First-principles data

According to HSE12, the orthorhombic AlInAsSb(100) surface (space group Pmn2₁) (19.5 Å thick film) has a calculated band gap of 1.77 eV.
At the GGA-PBEsol level, a neutral vacancy on the H sublattice (V(H)) (3-fold site) in triclinic CsPH (space group P1) (36-atom host supercell, chemical potentials taken from the elemental phases) shows a defect formation energy of 0.71 eV.
At the GGA-PBEsol level, the monoclinic Zn₃CdS₃Se(010) surface (space group Cm) (9.8 Å thick film) shows an ionization energy of 6.01 eV.
At the HSE06 level, the tetragonal K₂SCl₄Br₂(101) surface (space group I4/m) (17.0 Å thick film) shows a calculated band gap of 2.68 eV.
At the r²SCAN level, the tetragonal ScBaAs(101) surface (space group P4/nmm) (4.0 Å thick film) shows a density of states within about 0.2 eV of the Fermi level of 1.567 states/eV per atom.
According to r²SCAN, a (010) film of MoW₂Nb (thickness t ≈ 9 Å (ordered-cell indices), Co substitution at the outermost Mo sites) has a work function of 4.43 eV.
According to r²SCAN, the (0001) surface of Ni2Sn3 (space group R-3c) (10.9 Å film) has a work function of 4.03 eV.
At the OFR2 level, a neutral vacancy on the Mg sublattice (V(Mg)) (next to 4 Ag and 10 Mg) in trigonal GaAg₂Mg₆ (space group P3̄m1) (36-atom host supercell, chemical potentials taken from the elemental phases) (remark: doubtful: it includes the strain energy of another functional's geometry) shows a defect formation energy of 0.32 eV.
According to HSE06, the tetragonal Ir₄TiSc₃(110) surface (space group P4/mmm) (10.9 Å thick film) (remark: doubtful: it includes the strain energy of another functional's geometry) has a surface energy of 2.13 J/m2.
At the r2SCAN+D3(BJ) level, rhombohedral boron monoselenide (space group R3m) shows a volume of 16.2 Å³/atom.
According to HSE06, the tetragonal AuBa₂(100) surface (space group I4/mcm) (11.8 Å thick film) has a density of states within about 0.2 eV of the Fermi level of 0.675 states/eV per atom.
According to LDA, a substitutional Cd impurity at the Li site (Cd(Li)) in hexagonal CuBa₂LiP₂ (space group P6̄m2) (sublattice concentration 1/4) has a substitution energy of 0.73 eV.
At the GGA-PBEsol level, the orthorhombic Sn₂IrEu(010) surface (space group Cmcm) (11.0 Å thick film) shows a work function of 2.94 eV.
At the rMS-RPBEl level, monoclinic W₂V₂BC₃ (space group Cm) shows a density of states within about 0.4 eV of the Fermi level of 0.480 states/eV per atom.
According to r2SCAN+D4, the (100) surface of CaZnGa3 (space group I-4m2) (4.2 Å film) has a work function of 3.87 eV.
At the HSE06 level, a neutral H vacancy in RbHS (space group P21/m) (36-atom cell) shows a calculated widest gap near the Fermi level of 2.609 eV, a calculated gap between filled and empty levels of 1.703 eV and a net spin moment of the cell of 1 μB.
According to LDA, the orthorhombic SnIn₂O₅(001) surface (space group Cmcm) (15.7 Å thick film) has an ionization energy of 6.77 eV.
At the HISS level, the tetragonal Cu₈Cr(110) surface (space group I4/mmm) (10.8 Å thick film) (remark: doubtful: it includes the strain energy of another functional's geometry) shows a surface energy of 1.42 J/m2.
At the GGA-PBEsol level, a substitutional Li impurity at the Mg site (Li(Mg)) in monoclinic Al₇Mg₂Ba₃ (space group C2/m) (sublattice concentration 1/6) (remark: doubtful) shows a substitution energy of -0.07 eV.
At the HSE06 level, Hf substituting for Ti (site 1 of 3) in Ti5Ga2N3 (space group R-3m) (6.67% Hf) shows a density of states within about 0.4 eV of the Fermi level of 0.346 states/eV per atom.
At the mBEEF level, monoclinic NbMo₂TiTe₄Se₄ (space group Pm) shows a density of states within about 0.4 eV of the Fermi level of 0.576 states/eV per atom.
At the HSE06 level, the cubic GaCo₂Ge(110) surface (space group Fm3̄m) (8.1 Å thick film) shows a density of states within about 0.2 eV of the Fermi level of 0.243 states/eV per atom, a spin polarisation near the Fermi level of 1.23 % and a largest spin moment on one atom of 1.713 μB.
According to r²SCAN, Ag2Cu3In (space group Cm) (remark: doubtful: it relaxed to a cell whose proportions differ from the given one's by over 8%) has a density of states within about 0.2 eV of the Fermi level of 0.285 states/eV per atom.
At the AM05 level, the tetragonal VMgGe(100) surface (space group P4/nmm) (5.7 Å thick film) (remark: doubtful: it includes the strain energy of another functional's geometry) shows a surface energy of 1.70 J/m2.